First-principles data

Q: What does DFT-HSE06 give for a neutral Pu interstitial in PuO (R-3m) (28-atom cell)?
A: The net spin moment of the cell is 4.102 μB and the largest spin moment on one atom is 4.586 μB.

Task: estimate the MS1 result for a neutral Rb vacancy (next to 8 Rb and 6 Sb) in Rb5AgSb2 (R-3m) (32-atom cell).
Answer: net spin moment of the cell 0.998 μB and largest spin moment on one atom 0.051 μB

Q: What does DFT-r2SCAN give for a neutral Ba vacancy (site 1 of 2) in Ba3Ti2MnO9 (P-3m1) (45-atom simulation cell) (remark: doubtful)?
A: The net spin moment of the cell is 7.004 μB.

Task: estimate the rVV10 result for a substitutional P impurity at the S site (2-fold site) in PdGeS2Se (C2/m) (1 in every 12 substituted).
Answer: net spin moment of the cell 1 μB and largest spin moment on one atom 0.416 μB

Q: What does DFT-PBEsol give for a substitutional S impurity at the O site in EuMoO4 (C2/c) (1 in every 16 substituted)?
A: The net spin moment of the cell is 28 μB and the largest spin moment on one atom is 6.525 μB.

Task: estimate the MVS result for a substitutional Nb impurity at the vanadium site in UV2O6 (P-31m) (16.7% Nb doping).
Answer: net spin moment of the cell 12 μB and largest spin moment on one atom 1.688 μB

Task: estimate the OFR2 result for a substitutional Co impurity at the S site (site 3 of 8) in AsS2 (P21) (1 in every 16 substituted).
Answer: net spin moment of the cell 1 μB and largest spin moment on one atom 1.075 μB

Task: estimate the r2SCAN+SOC result for a neutral Mg-on-Hf antisite in Mg2HfO4 (I41/amd) (28-atom simulation cell).
Answer: net spin moment of the cell 1.999 μB, largest spin moment on one atom 0.373 μB and largest orbital moment on one atom, in size 0.005 μB

Task: estimate the r2SCAN+D3(BJ)-ATM result for a substitutional N impurity at the O site (site 3 of 4) in SrB4O7 (Pmn21) (1 in every 28 substituted).
Answer: net spin moment of the cell 1 μB and largest spin moment on one atom 0.503 μB

Task: estimate the r2SCANh result for Br substituting for O (next to 1 Cr) in In2CrTeO8 (Cmmm) (1 in 16).
Answer: net spin moment of the cell 5 μB and largest spin moment on one atom 2.434 μB

Q: What does DFT-PBEsol give for a neutral F vacancy (site 3 of 4) in BaBr2F8 (I-4) (44-atom simulation cell)?
A: The net spin moment of the cell is 1 μB and the largest spin moment on one atom is 0.306 μB.

Q: What does DFT-r2SCAN give for neutral interstitial Li in Pb3Zr2TiO9 (P3m1) (30-atom simulation cell)?
A: The net spin moment of the cell is 1 μB and the largest spin moment on one atom is 0.410 μB.

Q: What does vdW-DF2 give for a substitutional S impurity at the P site in Rb2Mg3GeP4 (C222) (1 in every 16 substituted)?
A: The net spin moment of the cell is 0.996 μB and the largest spin moment on one atom is 0.243 μB.

Task: estimate the DFT-r2SCAN result for a neutral N vacancy (next to 1 In and 5 Sc) in YSc3In2N6 (Amm2) (24-atom simulation cell) (remark: doubtful).
Answer: net spin moment of the cell 0.292 μB and largest spin moment on one atom 0.051 μB

Q: What does DFT-r2SCAN give for Mg substituting for Si in SiO2 (P6322) (25% Mg)?
A: The net spin moment of the cell is 2 μB and the largest spin moment on one atom is 0.472 μB.

Task: estimate the N12 result for a substitutional As impurity at the Te site in Fr2ZnTe2 (C2/c) (1 in every 12 substituted).
Answer: net spin moment of the cell 1 μB and largest spin moment on one atom 0.293 μB

Q: What does TASK give for neutral interstitial H in SrRuCoO6 (P312) (27-atom simulation cell) (remark: doubtful)?
A: The net spin moment of the cell is 4 μB and the largest spin moment on one atom is 1.489 μB.

Task: estimate the vdW-DF-cx result for a neutral Re-on-Se antisite (site 1 of 4) in NbW2ReSe8 (Imm2) (24-atom simulation cell).
Answer: net spin moment of the cell 3 μB and largest spin moment on one atom 2.142 μB

Task: estimate the BEEF-vdW result for a substitutional Au impurity at the Ni site in inverse spinel NiFe2O4 (Imma) (1 in every 4 substituted) (remark: doubtful: the moment doesn't fit the electron count, so bands are partly filled on this k-mesh).
Answer: net spin moment of the cell 30.49 μB and largest spin moment on one atom 3.779 μB

Task: estimate the r2SCAN+rVV10 result for a substitutional Zn impurity at the Li site (next to 1 As, 3 Li and 2 Sb) in Cs2Li4AsSb (Pmm2) (1 in every 16 substituted).
Answer: net spin moment of the cell 1 μB and largest spin moment on one atom 0.151 μB

Q: What does PBEsol+SOC give for a neutral In vacancy in HgIn2S4 (I41/amd) (28-atom cell) (remark: doubtful: the moment doesn't fit the electron count, so bands are partly filled on this k-mesh)?
A: The net spin moment of the cell is 1.758 μB, the largest spin moment on one atom is 0.196 μB and the largest orbital moment on one atom, in size is 0.006 μB.

Q: What does DFT-PBEsol give for a substitutional As impurity at the Te site in Ag2In2S3Te (C2) (20% As doping) (remark: doubtful: the moment doesn't fit the electron count, so bands are partly filled on this k-mesh)?
A: The net spin moment of the cell is 0.743 μB and the largest spin moment on one atom is 0.175 μB.

Task: estimate the OFR2 result for a substitutional W impurity at the Nb site in Cr2TaNbC4 (R-3m) (1 in every 4 substituted) (remark: doubtful: the cells may differ in a second way, such as a distortion that only some of them made, so their differences needn't come from the stated change).
Answer: net spin moment of the cell 14.97 μB

Task: estimate the GAM result for a substitutional Li impurity at the Ge site (site 1 of 2) in Ge3N4 (P31c) (1 in every 12 substituted).
Answer: net spin moment of the cell 3 μB and largest spin moment on one atom 0.552 μB